Calculated properties

Task: estimate the PBEsol result for Ir2CuSn [Fm-3m, cubic].
Answer: min. optical phonon freq. at Γ (imag. as negative) 123.6 cm⁻¹

Task: estimate the SCAN+rVV10 result for RuPd5 [P-62m].
Answer: density of electronic states g(E) within roughly 0.2 eV on either side of the Fermi level 1.776 states/eV per atom

Task: estimate the optB86b-vdW result for Lu2Sc2S4Br3Cl [Fmm2, orthorhombic] (remark: doubtful: it includes the strain energy of another functional's geometry).
Answer: ΔH_mix relative to LuScS2Br2 (Pmm2) and LuScS2Cl2 (Pmm2) 2.881 meV/atom

Task: estimate the PBEsol result for NaLi2AcP2 [P-3m1, trigonal] (-4.5% equibiaxial strain in (0001)) (remark: doubtful).
Answer: mean electronic dielectric constant ε∞ 11.47 and direction-averaged n(0) 3.386

Q: What does r²SCAN+rVV10 give for LiFeO6Cl [P312, trigonal]?
A: The hole effective mass (harmonic mean over directions) is 1.427 m₀ and the largest atomic spin magnetic moment is 1.655 μB.

Q: What does HSE06 give for HfSn2O6 [P-31m, trigonal] (+2.4% [0001] uniaxial strain)?
A: The calculated direct gap Eg,dir is 4.931 eV, the strain energy is 3.626 meV/atom and the uniaxial stress (tension positive) is 4.072 GPa.

Q: What does PET-OMat-S (machine-learned potential) give for TiGaAl2 [I4/mmm, tetragonal]?
A: The stiffness matrix element C44 is 73.64 GPa, the Poisson's ratio (Voigt–Reuss–Hill average) is 0.208, the polycrystalline P-wave velocity is 6.562 km/s, the shear sound speed (polycrystalline) is 3.983 km/s and the θD from elastic constants is 520.9 K.

Task: estimate the PBEsol result for PtZnIn [F-43m, cubic].
Answer: density of electronic states g(E) within roughly 0.2 eV on either side of the Fermi level 0.396 states/eV per atom, ⟨vF⟩ 10.28 10⁵ m/s, G_VRH 16.82 GPa, Young's modulus E in the Hill approximation 48.08 GPa, stiffness matrix element C11 133.8 GPa and stiffness matrix element C12 103.8 GPa

Task: estimate the r2SCAN result for WMo8 [I4/mmm, tetragonal] (+3.6% equibiaxial strain in (100)) (remark: without LO-TO splitting).
Answer: ω_max(Γ) 257 cm⁻¹

Q: What does AM05 give for CrRh5 [Cmmm, orthorhombic]?
A: The density of electronic states g(E) within roughly 0.2 eV on either side of the Fermi level is 0.972 states/eV per atom, the spin polarisation near the Fermi level is 21.87 % and the largest atomic spin magnetic moment is 1.249 μB.

Task: estimate the PET-OMat-S (machine-learned potential) result for NbVPt2 [P4/mmm].
Answer: bulk modulus K 227 GPa

Task: estimate the HSE06 result for Pt2AgGa [I4/mmm].
Answer: formation energy -0.44 eV per atom

Task: estimate the PBEsol result for CdHgZn2Se4 [Cm, monoclinic].
Answer: CBM effective mass 0.04 m₀

Q: What does r2SCAN give for Ti2VMo2 [R-3m]?
A: The density of electronic states g(E) within roughly 0.2 eV on either side of the Fermi level is 1.234 states/eV per atom.

Task: estimate the SG4 result for antifluorite dimagnesium silicide (pressurized to 6 GPa).
Answer: calculated bandgap energy 0.00 eV
As measured, Mg2Si (antifluorite, Fm-3m) at ambient pressure has a band gap of 0.77 eV (0 K).

Q: What does PBEsol give for ZrCoZn [Cmcm] (-0.8% uniaxial strain along [001])?
A: The cell volume per atom is 14.8 Å³/atom.

Q: What does rSCAN give for TiSi2C3 [P3m1, trigonal]?
A: The formation energy is -0.26 eV per atom.

Q: What does HSE06 give for MgAg2SiSe4 [I-42m, tetragonal] (+1.5% [001] uniaxial strain)?
A: The lattice constant a is 5.748 Å, the lattice constant c is 12.33 Å, the mass per unit volume is 4.761 g/cm^3, the average nearest-neighbor distance is 2.424 Å, the minimum first-shell distance around Se is 2.290 Å and the longest Se–neighbour distance in the first coordination sphere is 2.666 Å.

Task: estimate the HISS result for rock-salt chromium monocarbide.
Answer: cell volume per atom 9.0 Å³/atom

Task: estimate the r2SCAN result for Ba3Zn3AsP2H3 [R3, rhombohedral].
Answer: hole effective mass (harmonic mean over directions) 1.109 m₀

Q: What does MACE-MPA-0 (machine-learned potential) give for V5Ga [P2/m]?
A: The highest phonon frequency at q = 0 for the cell used in the calculation is 245.3 cm⁻¹.

Task: estimate the r2SCAN result for Nb3Cr [Immm, orthorhombic].
Answer: calculated bandgap energy 0.00 eV

Q: What does r²SCAN0 give for MgHg2ZnTe4 [P3m1, trigonal]?
A: The cell volume per atom is 32.7 Å³/atom.

Q: What does AM05 give for In3AsS3 [Cm] (remark: doubtful: the gap is so narrow that the bands may be inverted)?
A: The hole effective mass (harmonic mean over directions) is 0.760 m₀.

Task: estimate the LDA result for Cs2TeI4 [I4/mmm, tetragonal].
Answer: calculated direct gap Eg,dir 1.450 eV

Task: estimate the optB86b-vdW result for In3Al2N2P3 [R3m, rhombohedral].
Answer: calculated bandgap energy 0.00 eV

Q: What does r²SCAN+D3(BJ) give for MgHgS2 [R-3m]?
A: The cell volume per atom is 23.6 Å³/atom.

Q: What does WC give for Cs2SeCl4Br2 [I4/mmm, tetragonal] (remark: doubtful)?
A: The hole effective mass (harmonic mean over directions) is 1.182 m₀.

Task: estimate the DD-RSH-CAM result for Ruddlesden-Popper Ba2ZrO4 [I4/mmm, tetragonal].
Answer: calculated direct gap Eg,dir 6.042 eV

Q: What does r2SCAN give for Ba3Lu2Se6 [I4/mmm, tetragonal]?
A: The mass per unit volume is 5.639 g/cm^3, the average nearest-neighbor distance is 2.814 Å, the lattice constant a is 5.290 Å, the lattice constant c is 26.00 Å and the average distance from the Se site to its first coordination shell is 2.683 Å.

Q: What does HSE06 give for Cr2Mn3Al [P4/mmm] (remark: without LO-TO splitting)?
A: The ω_max(Γ) is 442 cm⁻¹.

Q: What does LC-ωPBE give for ZnCdH2O2F2 [Pm]?
A: The calculated direct gap Eg,dir is 9.813 eV.